Calculated properties

crystal, case, functional, remark, "Ea,rev [eV]"
bare m-HfO2(-111), "reaction Sn(NMe2)4 → Sn(NMe2)3* + NMe2* (dissociative adsorption), surface supercell of 1.31 nm²", r²SCAN+rVV10, this method missed its lab check on barriers; a higher saddle may lie on the way; a lower path may exist; crowded by its periodic images; the saddle covers only a later part of the step; the saddle covers only part of the step, 0.07